Calculated properties

At the HSE06 on r2SCAN geometries level, an O atom (bonded to 1 In, 1 Ga and 1 Zn; 3.24 Å from the defect) at an O vacancy holding one H (charge -1; as H on metal; the missing O was bonded to 1 In and 2 Ga; nearest metals Ga at 1.5 Å, Ga at 1.7 Å, In at 2.7 Å, Zn at 3.1 Å and In at 3.5 Å) in In-Ga-Zn oxide (amorphous, 1:3:2 metal atomic ratio) (remark: such values missed their lab check; a learned potential made the glass; metals trap two of the electrons, and in HSE06 such forms are almost never as stable as charge +1) shows an oxygen-17 quadrupolar coupling C_Q of 4.88 MHz.
According to ωB97X-D3(BJ), gaseous ZrF4(NCMe)⁺ (doublet, rearranged, cation of: (acetonitrile)tetrafluorozirconium) has a minimum Zr-F distance of 1.864 Å and a zirconium–nitrogen distance of 2.227 Å.
At the DFT (LDA) level, a bilayer of H-MoSTe (Te-Mo-S from the bottom) on MoSe2 sliding from AbA BaB to AbA CbC stacking (stacking notation starts at the bottom, capitals mark anions, common in-plane lattice imposed on the layers) (remark: not checked against measurements; the LDA lacks long-range dispersion) shows an interlayer binding energy (BE) for the stacking sequence AbA BaB of 15.05 meV Å⁻².
According to scalar-relativistic r2SCAN, the isolated neutral B–Ba diatomic system (classical trajectories on the repulsive branch of the lowest potential curve found, Ba impinging on stationary B, laboratory impact energy) (remark: not checked against measurements) has a nuclear stopping cross section at 1370 eV of 556 eV Å², a nuclear stopping cross section at 4111 eV of 901 eV Å², a nuclear stopping cross section at 13704 eV of 1360 eV Å² and a nuclear stopping cross section at 41111 eV of 1720 eV Å².
At the transition-state theory on HSE06-D3(BJ)//r2SCAN+rVV10 level, the reaction Ru(tmm)(CO)3 → Ru(tmm)(CO)2* + CO (Ru(tmm)(CO)3 = tricarbonyl(trimethylenemethane)ruthenium) at a full inhibitor layer of pivalic acid (bound by tBuCOOH + OH* → C5H9O2* + H2O; 0.7 per nm²) on methylated a-SiO2 (SiOCH model) with 2.8 Si-CH3 and 1.4 OH per nm² (10 Pa gas pressure, 1.45 nm² cell) (remark: not checked against measurements; a spectator ligand has slipped on or left its metal; from a constrained structure, not a true saddle; one patch of a glass that a learned potential made; the constraint may raise the top; the slab may have a lower form; the true top may be higher; with estimated vibrations) shows a log10 of the net rate per site in s⁻¹ at 150 °C, ignoring competing reactions of -22.4, a log10 of the net rate per site in s⁻¹ at 250 °C, ignoring competing reactions of -18.2 and a log10 of the net rate per site in s⁻¹ at 350 °C, ignoring competing reactions of -15.4.
At the ωB97M-V//ωB97X-D3(BJ) level, the gas-phase reaction Si(CH3)3(N(CH3)2) + Si(OH)(CH3)(OSiH3)2 → Si(CH3)(OSiH3)2(OSi(CH3)3) + HN(CH3)2 (second reactant: a molecular model of a silanol beside a methyl; surface modeled: a low-k organosilicate) (remark: not checked against measurements; part of the path wasn't followed, so the barrier may be higher) shows an enthalpic barrier at 298 K from infinitely separated reactants along the singlet reaction path of 23.3 kJ/mol.
According to DD-r2SCAN, F on O's site next to interstitial F in monoclinic ZrO2 (P21/c) (in its lowest form at each charge) (remark: not checked against measurements) has a ΔV_rel (q = -1, EF = EV) of 2.7 Å3 and a relaxation volume in charge state -1 with the Fermi level at the conduction band minimum of 2.4 Å3.
According to scalar-relativistic PBE0, an isolated pair of neutral V and Ru atoms (lowest electronic state found, head-on collision, by centre-of-mass energy) (remark: not checked against measurements) has a minimum approach distance at an energy of 1000 eV of 0.591 Å and a minimum approach distance at an energy of 3000 eV of 0.4086 Å.
At the RPBE//rev-vdW-DF2 level, Al(CH3)3 adsorbed on Al/Co-terminated CoAl(110) precovered with 14.3 Al per nm² (0.91 nm² cell) (remark: the same calculation in rev-vdW-DF2 missed its lab check on clean surfaces; an adsorbed state may be short-lived; it may split as it lands) shows an adsorption energy (negative values indicate binding) of -0.61 eV and an adsorption energy penalty vs. the clean surface (positive = weaker binding) of -0.43 eV.
At the ωB97M-V/SMD//B3LYP-D4 level, the third transition state in the aqueous cleavage of the Si-N bond of Si(NHSiH3)2(OH)-NHSiH3 (a cluster model of silicon nitride) by water (helped by ethylenediamine) (3 further explicit waters, etchant at 1 mol/L, associative path; at this point: H transfer) shows a Wiberg index of the scissile Si–N bond to the leaving group of 0.55, an intrinsic atomic orbital partial charge on the central silicon atom of 1.74 e and a q_IAO(leaving N) of -1.03 e.
According to PW6B95-D3(BJ)//ωB97X-D3(BJ), the entrance-channel complex of the gas-phase ZrCl4 + H2O2 → Zr(OOH)Cl3 + HCl protolysis (singlet spin state) (remark: not checked against measurements) has an enthalpy at 298 K with respect to the infinitely separated reactants of -54.6 kJ/mol.
According to LAK on r2SCAN geometries, an O atom (bonded to 2 In and 2 Zn; 2.84 Å from the defect) at an O vacancy holding two H (charge +2; as one H on metal and a hydroxyl; the missing O was bonded to 3 In; nearest metals In at 2.0 Å, In at 2.3 Å, In at 2.6 Å, In at 2.9 Å and In at 3.3 Å) in amorphous In-Ga-Zn oxide (In:Ga:Zn = 5:1:6) (remark: such values missed their lab check; a learned potential made the glass) has an oxygen-17 quadrupolar coupling C_Q of -1.57 MHz.
According to PBEsol on HSE06 geometries, Hf-site Al (Al_Hf) in o-hafnium dioxide (Pca21, no. 29) (charge 0, spin 1/2, about C1 symmetry, nucleus: Hf with 7 O at 2.04 to 2.27 Å, 3.69 Å from the atom with the most spin) (remark: a lower, rearranged state exists; the electron may be partly the host's own) has a Voronoi atomic spin population ρ of -0.001 electrons.
At the HSE06 on r2SCAN geometries level, an O atom (bonded to 2 In and 1 Zn; 2.91 Å from the defect) at an O vacancy (charge 0; the missing O was bonded to 2 In and 2 Zn; nearest metals In at 1.3 Å, In at 1.8 Å, Zn at 2.3 Å, Zn at 2.7 Å and Ga at 3.5 Å) in In-Ga-Zn oxide (amorphous, 2:1:1 metal atomic ratio) (remark: such values missed their lab check; a learned potential made the glass; includes a lasting rearrangement of the glass) shows an oxygen-17 quadrupolar coupling C_Q of 3.83 MHz.
At the r2SCAN + one-dimensional multiphonon theory with HSE06 coupling level, the Ir interstitial (Ir_i) in 4H-silicon carbide (P63mc, no. 186) (net magnetization 1 μB (q = +2), 0 μB (q = +1), metastable geometry for q = +1) (remark: one charge is never the lowest (negative U); a lower electronic state was found; such values missed their lab check badly, and real capture can be far faster) shows a σp(T = 300 K) for direct multiphonon capture of a hole at a defect of charge +1 of 1.1e-18 cm².
At the r2SCAN+rVV10//rev-vdW-DF2 level, the reaction Ti(N(CH3)2)4* → Ti(N(CH3)2)3* + N(CH3)2* on Si-terminated C54-TiSi2(111) precovered with 8.8 Si per nm² (periodic surface cell of 1.82 square nanometres) (remark: the same calculation in rev-vdW-DF2 missed its lab check on clean surfaces' barriers; the barrier may be far too high, as the path may not begin at the reactant's lowest pose; the search may have missed a lower arrangement of the layer; DFT didn't follow the whole path) shows an activation energy from the adsorbed reactant of 1.04 eV and an ETS relative to the gas-phase reactant of -0.84 eV.
According to DFT-r2SCAN, an O atom (bonded to 3 In and 1 Ga; 3.15 Å from the defect) at interstitial H (charge +1; as a hydroxyl; nearest metals In at 2.7 Å, In at 2.7 Å, Ga at 2.9 Å, In at 3.6 Å and Ga at 4.0 Å) in InGaZnO4 in a low-density amorphous state at 5.53 g/cm³ (remark: such values missed their lab check; a learned potential made the glass) has an oxygen-17 quadrupolar coupling C_Q of 2.85 MHz and a quadrupolar asymmetry parameter ηQ of 0.57.
According to harmonic transition-state theory on optB88-vdW//rev-vdW-DF2, the reaction MoCp(CO)2(NO)* + O* → Mo(CO)2(NO)* + cyclo[CH(O)CHCHCHCH]* on Mo(110) (remark: the same calculation in rev-vdW-DF2 missed its lab check on barriers; the path may rise further; only an estimate, as no saddle converged) has a 200 °C forward rate constant per site at unit coverages, log10(k/s⁻¹) of -38.2, a 300 °C forward rate constant per site at unit coverages, log10(k/s⁻¹) of -29.0, a 400 °C forward rate constant per site at unit coverages, log10(k/s⁻¹) of -22.6 and a log10 of the site-normalized backward rate constant in s⁻¹ at unit coverages, 300 °C of -12.4.
According to r2SCAN+rVV10//rev-vdW-DF2, RuF5* + AlH2* → RuF4* + AlH2F* on Ru(0001) (remark: the same calculation in rev-vdW-DF2 missed its lab check; further bonds break past the saddle) has an Ea relative to separately adsorbed reactants of 0.11 eV.
According to DFT-r2SCAN, W-site Ru (Ru_W) in tungsten carbide (P-6m2, no. 187) (rich limits from the elemental reference phases or the onset of spontaneous vacancy formation, neglecting secondary compound phases) (remark: not checked against measurements) has a solution energy of Ru under W-rich conditions, relative to bulk Ru of 1.16 eV and a solution energy of Ru under C-rich conditions, relative to bulk Ru of 0.70 eV.
According to PBE0-D3(BJ)//ωB97X-D3(BJ), the gas-phase dissociative electron attachment e⁻ + SnH3(OH) → SnH2(OH) + H⁻ (remark: not checked against measurements) has a thermodynamic threshold energy at 0 K of 2.43 eV.
According to DD-RSH-CAM, Sn-site Pd (Pd_Sn) in rutile stannic oxide (P42/mnm, no. 136) (remark: less sure for a partly filled d or f shell; the host's gap may be too wide) has a (+/0) CTL above the VBM of 1.45 eV, a (+/0) CTL below the CBM of 2.69 eV, a (0/−) CTL above the VBM of 3.41 eV, a (0/−) CTL below the CBM of 0.74 eV, a (−/2−) CTL above the VBM of 3.78 eV and a (−/2−) CTL below the CBM of 0.36 eV.
According to ωB97X-D3(BJ), the TS for gas-phase protolytic ligand exchange between Al(CH3)3 and CH3CH(CH3)OH forming Al(CH3CH(CH3)O)(CH3)2 with release of CH4 (singlet PES) has an imag. freq. (abs. value) of 1275 cm^-1, a length of the extra aluminum-hydrogen bond connecting the two reaction partners of 1.80 Å, an Al-H Mayer bond order (extra bond between the reactants) of 0.14 and a Hirshfeld charge of the first reactant fragment of -0.04 e.
At the CCSD(T)//ωB97X-D3(BJ) level, the reaction TiFCl2(g) + e⁻ → TiCl2(g) + F⁻(g) (remark: not checked against measurements) shows a thermodynamic threshold energy at 0 K of 2.84 eV.